Simulation summary

1. outward diffusion of H at the Al-terminated θ-CuAl2(001) surface, 1.4 H atoms/nm², from its most stable site 2.15 to 5 Å deep to that up to 2.15 Å deep: RPBE on rescaled rev-vdW-DF2 geometries (remark: not checked against measurements) overall barrier (without zero-point energy) 0.29 eV
2. GaF3(01-12) at its fivefold site, ligand transfer F* + SiHCl(CH3)2 → H* + SiFCl(CH3)2, which hands H to a top Ga atom (originally bonded to 5 F), 2.01 nm² cell: r²SCAN+rVV10 (remark: this method missed its lab check on barriers; a lower path may exist; a more strongly bound state lies off this path) overall barrier (largest rise from any state to a later one, desorption included) 1.10 eV
3. migration of the B atom from a deeper site toward the Al-terminated (100) surface of NiAl, 1.5 B atoms/nm², from its most stable site 2.15 to 4.3 Å deep to that up to 2.15 Å deep: RPBE on rescaled rev-vdW-DF2 geometries (remark: not checked against measurements; run without spin, though it may be magnetic; a lower route may have been missed) overall barrier (without zero-point energy) 0.23 eV
4. MgF2(110) surface, ligand transfer F* + SOCl2 → Cl* + SOFCl, which hands Cl to a top Mg atom (originally bonded to 5 F), 1.58 nm² cell: HSE06-D3(BJ)//r²SCAN+rVV10 (remark: r2SCAN+rVV10 missed its lab check on barriers; a lower path may exist; the product has a lower form) overall barrier (largest rise from any state to a later one, desorption included) 2.14 eV
5. hydroxylated monoclinic HfO2 (001) slab, 7.6 bridging OH per nm², etch step *Hf + *OH + HF(g) + NH3(g) → *Hf-F + H2O(g) + NH3(g) (HF turning OH into H2O, with NH3 as the proton's relay), 1.06 nm² cell: rev-vdW-DF2//r²SCAN+rVV10 (remark: not checked against measurements; a barrierless path may exist; a better way to the gas may need less; a higher saddle may lie on the way; the saddle covers only a later part of the step) overall barrier (largest rise from any state to a later one, desorption included) 2.22 eV
6. fluorinated (-111)-oriented slab of monoclinic ZrO2 with 18.0 × 10¹⁴ fluorine atoms per cm², ligand transfer F* + SiCl(CH3)3 → Cl* + SiF(CH3)3, which hands Cl to a top Zr atom (originally bonded to 5 F and 3 O), 1.33 nm² cell: RPBE//r²SCAN+rVV10 (remark: r2SCAN+rVV10 missed its lab check on barriers; a lower path may exist; other bonds change too; the product has a lower form; the starting site has a lower form; the surface is metastable, as it has a lower form) overall barrier (largest rise from any state to a later one, desorption included) 1.66 eV
7. outward diffusion of F at the Cu(111) surface, the most weakly bound atom of an adsorbed layer of 5.9 F atoms/nm² (3 per cell), with the others left on the surface, from its most stable site up to 2.15 Å deep to that on the surface: BEEF-vdW on rescaled rev-vdW-DF2 geometries (remark: not checked against measurements; a host atom moved far off its site; metastable, as a structure with another adatom moved lies lower; a lower route may have been missed; the saddle leads to a state with another adatom moved) overall barrier (without zero-point energy) 0.06 eV
8. Ge(100)-(2×1), with one H on each dimer atom, reaction Ge-H* + Ti(OiPr)4 → Ge-Ti(OiPr)3* + iPrOH (ligand exchange on a hydrogen-ended surface), 1.28 nm² cell: rev-vdW-DF2//r²SCAN+rVV10 (remark: not checked against measurements; the saddle may be that of another motion) overall barrier (largest rise from any state to a later one, desorption included) 0.83 eV
9. N penetration into stepped Mo(321), the most weakly bound atom of an adsorbed layer of 10.8 N atoms/nm² (6 per cell), with the others left on the surface, from its most stable site on the surface to that up to 2.15 Å deep: r²SCAN+rVV10 on rescaled rev-vdW-DF2 geometries (remark: not checked against measurements; a whole plane shifted sideways, so it may depend on the slab's size) overall barrier (without zero-point energy) 2.18 eV
10. chlorinated α-Al2O3(0001) (terminal Cl: 5.1 per nm², bridging OH: 5.1 per nm²), reaction O-H* + SiH2(NEt2)2 → O-SiH2(NEt2)* + HNEt2 (first ligand exchange), 1.37 nm² cell: ωB97M-V//r²SCAN+rVV10 (remark: r2SCAN+rVV10 missed its lab check on barriers; the path ends above the lowest product, and the step's own rise may be far lower) overall barrier (largest rise from any state to a later one, desorption included) 2.52 eV
11. amorphous AlF3, ligand transfer F* + Al(CH3)3 → CH3* + AlF(CH3)2, which hands CH3 to a top Al atom (originally bonded to 5 F), 1.39 nm² cell: r²SCAN+rVV10 (remark: this method missed its lab check on barriers; a higher saddle may lie on the way; a more strongly bound state lies off this path; one site of one small amorphous model) overall barrier (largest rise from any state to a later one, desorption included) 1.30 eV
12. F diffusing outward at the W(110) surface, the most weakly bound atom of an adsorbed layer of 10.5 F atoms/nm² (6 per cell), with the others left on the surface, from its most stable site up to 2.15 Å deep to that on the surface: BEEF-vdW on rescaled rev-vdW-DF2 geometries (remark: not checked against measurements; the saddle leads to a state with another adatom moved) overall barrier (without zero-point energy) 0.10 eV